Simulation summary

Ba2Pd6GaB in #166 / r²SCAN / position of the reflectivity dip: 740 nm / reflectivity at the bottom of the spectral dip: 43 %
C11H9CuIN3O in #2 / r2SCAN+rVV10 / number of electrons in occupied 2p states per N atom: 3.2 / mean energy of the filled nitrogen 2p states measured from the valence band edge: -5.66 eV / number of electrons in occupied 1s states per H atom: 0.6 / mean energy of the filled hydrogen 1s states measured from the valence band edge: -7.24 eV / number of electrons in occupied 5p states per I atom: 5.5 / mean energy of the filled iodine 5p states measured from the valence band edge: -2.61 eV
Pd8AuP2 in C2/m / r²SCAN / number of electrons in occupied 4d states per Pd atom: 9.2 / centre of gravity of the occupied Pd 4d states with respect to the Fermi energy: -2.94 eV / number of electrons in occupied 5d states per Au atom: 9.7 / centre of gravity of the occupied Au 5d states with respect to the Fermi energy: -3.86 eV / number of electrons in occupied 3p states per P atom: 3.4 / centre of gravity of the occupied P 3p states with respect to the Fermi energy: -5.63 eV
TbFe(CN)6·4H2O in #63 / r2SCAN+rVV10 / bulk-to-shear modulus ratio: 3.06 / longitudinal wave speed cL: 4.87 km s⁻¹ / shear sound velocity: 2.32 km s⁻¹ / Debye-averaged speed of sound: 2.61 km s⁻¹ / Debye temp.: 341 K / κL,min: 1.0 W/m-K
LuCuS2 in #62 / r²SCAN / conduction-band effective mass: 0.70 m_0
Ca3Al2 in #15 / r²SCAN / number of electrons in occupied 3p states per Al atom: 3.2 / centre of gravity of the occupied Al 3p states with respect to the Fermi energy: -1.38 eV
ZnAlMoO4 in Cmcm / r2SCAN+U / magnetic moment: 0.0 Bohr magnetons per atom
InTaO4 in C2/m / HSE / computed E_gap: 5.2 eV
CaNi2GeP in #107 / r²SCAN / elastic stiffness C11: 211 GPa / elastic stiffness C12: 46.3 GPa / elastic stiffness C13: 72.7 GPa / elastic stiffness C33: 166 GPa / elastic stiffness C44: 71.0 GPa / elastic stiffness C66: 39.9 GPa
Pd6InO8 in #225 / r²SCAN / compression modulus: 162 GPa
YbPb in P4/mmm / r²SCAN / shear modulus G: 22.7 GPa / Young's modulus (Y): 58.5 GPa / Poisson ratio (ν): 0.29 / theoretical density: 11.2 g/cc / hydrostatic bulk modulus: 45.7 GPa / universal anisotropy index A^U: 0.08
Cu5Zn2 in #15 / r²SCAN / ratio of absorption cross-section to particle volume for a small sphere suspended in water at wavelengths of 400 to 700 nm: 24 μm²/μm³ / ratio of absorption cross-section to particle volume for a small sphere suspended in water at wavelengths of 700 to 1350 nm: 1.6 μm²/μm³